{"compound": "Al4CuMo", "space_group": "I4/mmm, tetragonal", "method": "LDA", "mean density of states in a window of roughly ±0.4 eV centred on E_F [states/eV per atom]": 0.170}
{"compound": "TiZrHfN3", "space_group": "P3m1, trigonal", "system": "boron incorporated on the nitrogen sublattice (next to 3 Hf and 3 Zr), 1 in every 12 substituted", "method": "SCAN", "mean density of states in a window of roughly ±0.4 eV centred on E_F [states/eV per atom]": 0.336}
{"compound": "C15 Rh2Y", "method": "LDA", "mean density of states in a window of roughly ±0.4 eV centred on E_F [states/eV per atom]": 0.722}
{"compound": "HfZr2TiN4", "space_group": "Pmm2", "system": "Bi substituting for Zr (site 2 of 2), 25% Bi", "method": "PBE", "mean density of states in a window of roughly ±0.4 eV centred on E_F [states/eV per atom]": 0.397}
{"compound": "Ni2LaGe2", "space_group": "I4/mmm, tetragonal", "system": "platinum incorporated on the nickel sublattice, 1 in every 10 substituted", "method": "PBEsol", "mean density of states in a window of roughly ±0.4 eV centred on E_F [states/eV per atom]": 0.718}
{"compound": "NbVC2", "space_group": "R-3m, rhombohedral", "system": "neutral niobium monovacancy, 28-atom supercell", "method": "PBEsol", "mean density of states in a window of roughly ±0.4 eV centred on E_F [states/eV per atom]": 0.389}
{"compound": "PbGe11", "space_group": "P3m1, trigonal", "system": "neutral germanium monovacancy (site 5 of 11), 48-atom supercell", "method": "TPSS", "mean density of states in a window of roughly ±0.4 eV centred on E_F [states/eV per atom]": 0.156}
{"compound": "TaSiAs", "space_group": "P4/nmm", "system": "neutral H interstitial, 24-atom cell", "method": "rev-vdW-DF2", "mean density of states in a window of roughly ±0.4 eV centred on E_F [states/eV per atom]": 0.256}
{"compound": "AuSbTe2", "space_group": "R3m", "system": "Ag substituting for Au, 1 in 7", "method": "PBE+D3(BJ)", "mean density of states in a window of roughly ±0.4 eV centred on E_F [states/eV per atom]": 0.582}
{"compound": "Ti2C", "space_group": "Fd-3m, cubic", "system": "boron incorporated on the carbon sublattice, 12.5% B doping", "method": "LDA", "mean density of states in a window of roughly ±0.4 eV centred on E_F [states/eV per atom]": 0.544}
{"compound": "Mo5Ti3N8", "space_group": "Pmm2, orthorhombic", "system": "hydrogen incorporated on the nitrogen sublattice (site 4 of 4), 12.5% H doping", "method": "PBE", "mean density of states in a window of roughly ±0.4 eV centred on E_F [states/eV per atom]": 0.414}
{"compound": "Pd2GeSi", "space_group": "P21/m", "system": "Zn substituting for Si, 12.5% Zn", "method": "PBE", "mean density of states in a window of roughly ±0.4 eV centred on E_F [states/eV per atom]": 0.254}
{"compound": "NbBaO3", "space_group": "P6_3/mmc, hexagonal", "system": "lanthanum incorporated on the barium sublattice (site 1 of 2), 1 in every 6 substituted", "method": "revTPSS", "mean density of states in a window of roughly ±0.4 eV centred on E_F [states/eV per atom]": 0.222}
{"compound": "Sn3Ba", "space_group": "P6_3/mmc, hexagonal", "system": "neutral tin monovacancy, 24-atom supercell", "method": "PBEsol", "mean density of states in a window of roughly ±0.4 eV centred on E_F [states/eV per atom]": 0.439}
{"compound": "Ni5PtFeMn", "space_group": "Pmm2, orthorhombic", "system": "gold incorporated on the platinum sublattice (next to 4 Mn, 6 Ni and 2 Pt), 1 in every 4 substituted", "method": "PBE", "mean density of states in a window of roughly ±0.4 eV centred on E_F [states/eV per atom]": 0.768, "spin polarisation of the electronic states near the Fermi level [%]": -32.40, "total magnetization of the cell [μB]": 39.69, "maximum local spin moment [μB]": 3.415}
{"compound": "FeMnIn2O6", "space_group": "P-6m2, hexagonal", "method": "r2SCAN", "remark": "not the ground state", "mean density of states in a window of roughly ±0.4 eV centred on E_F [states/eV per atom]": 0.079, "spin polarisation of the electronic states near the Fermi level [%]": -30.06, "maximum local spin moment [μB]": 3.816}
{"compound": "TiTaC", "space_group": "Imma", "system": "Sc substituting for Ta, 25% Sc", "method": "PBEsol", "mean density of states in a window of roughly ±0.4 eV centred on E_F [states/eV per atom]": 0.572}
{"compound": "CrWVN3", "space_group": "P3m1, trigonal", "system": "carbon incorporated on the nitrogen sublattice (next to 3 Cr and 3 W), 8.33% C doping", "method": "optB88-vdW", "mean density of states in a window of roughly ±0.4 eV centred on E_F [states/eV per atom]": 0.628}
{"compound": "MoSi4C5", "space_group": "P3m1, trigonal", "method": "GFN1-xTB (tight binding)", "remark": "doubtful: the average over energy may be far from the value at the Fermi level itself, and can even change the other way", "mean density of states in a window of roughly ±0.4 eV centred on E_F [states/eV per atom]": 0.200}
{"compound": "NiCo3Si8", "space_group": "Pm-3m, cubic", "system": "zinc incorporated on the silicon sublattice, 1 in every 16 substituted", "method": "r2SCAN", "mean density of states in a window of roughly ±0.4 eV centred on E_F [states/eV per atom]": 0.334}
{"compound": "CSi7", "space_group": "Pm, monoclinic", "method": "rSCAN", "mean density of states in a window of roughly ±0.4 eV centred on E_F [states/eV per atom]": 0.038}
{"compound": "B2 ThAs", "method": "r2SCAN", "mean density of states in a window of roughly ±0.4 eV centred on E_F [states/eV per atom]": 0.698, "Hill-averaged shear modulus G_H [GPa]": 36.01, "E_Hill [GPa]": 96.58, "elastic constant C11 [GPa]": 165.9, "elastic constant C12 [GPa]": 69.16, "elastic constant C44 [GPa]": 29.51}
{"compound": "Pt5InP", "space_group": "P4/mmm", "system": "Zn substituting for In, 1 in 4", "method": "PBE", "mean density of states in a window of roughly ±0.4 eV centred on E_F [states/eV per atom]": 0.265}
{"compound": "CrMo3N4", "space_group": "P-6m2, hexagonal", "method": "r²SCAN+rVV10", "remark": "doubtful", "mean density of states in a window of roughly ±0.4 eV centred on E_F [states/eV per atom]": 0.511}